DFT results

Task: estimate the ωB97X-D3(BJ) result for gaseous ZnH(NMe2)⁺ (doublet, cation of: (dimethylamido)hydridozinc).
Answer: r(Zn-H) (center to ligand) 1.505 Å, Zn–N distance 1.945 Å and bond angle ∠(H–Zn–N) 180 °